ferroelectric orthorhombic (Pca2_1) HfO2(001) sandwiched between short-circuited Si-terminated CoSi2(001) electrodes, 8 cation planes thick, fluorite-type CoSi2 strained to fit the film, abrupt single-domain model, polarization counted from cubic fluorite; HSE06 band edges on the r2SCAN+rVV10 line-up (remark: this method missed its lab check; the electrode is strained by up to 5.6%); electron barrier height for polarization directed away from the interface: 2.30 eV; EC − EF at the interface that the polarisation points towards: 2.20 eV; hole injection barrier at the electrode from which the polarization points away: 3.81 eV; Φp (P pointing toward the interface): 3.91 eV